Within TASK on r2SCAN+rVV10 geometries, 2H-WSe2 (P63/mmc) with Re on 4.17% of the W sites (6.7×10²⁰ cm⁻³) (bulk layered crystal, periodic array of neutral dopants, at the undoped r2SCAN+rVV10 lattice, site symmetry mm2, no spin-orbit coupling) (remark: not checked against measurements; another form is close in energy, and other methods may prefer it; other states lie between the host-like edges) is found to have a calculated eigenvalue gap between occupied and empty bands of the doped system on the k-mesh used of 0.210 eV.

Within LAK on r2SCAN geometries, crystalline InGaZnO4 (R3m) at a substitutional Sn doping level of 1.4×10²¹/cm³ (Zn-site fraction 11.1%) (crystal with Ga and Zn in separate layers, periodic array of neutral dopants, at the undoped r2SCAN lattice, no spin-orbit coupling) (remark: not checked against measurements; its carriers just fill a band of the ordered array, and might be free in a random alloy) is found to have a calculated eigenvalue gap between occupied and empty bands of the doped system on the k-mesh used of 0.370 eV.